OOH(ads) on N(CH3)2-precovered Mo(110) with a N(CH3)2 areal density of 4.5 × 10^14 cm⁻² (1.12 nm² cell) was studied in rev-vdW-DF2, where its net Bader charge of the adsorbate equals -0.80 e, its work-function difference between the surface with and without the adsorbate equals 0.57 eV and its highest harmonic wavenumber of the adsorbate equals 2487 cm-1.